Q: What does TASK give for interstitial H near the interface of Si3N4 with Al0.25Ga0.75N of either polarity (1.7 Å into the amorphous Si3N4 from interface 1, the metal face, (0001), of Al0.25Ga0.75N against Si3N4, bonded to 1 N at charge +1, bonded to 1 Ga at charge -1) (remark: one site in one model; a metastable level in HSE06; the defect moves or rebonds away from this site; the H stays a proton, with its electrons on the stack's own atoms; the same calculation in HSE06 missed its lab check)?
A: The (+1/0) charge transition level above the VBM of Al0.25Ga0.75N is 3.18 eV.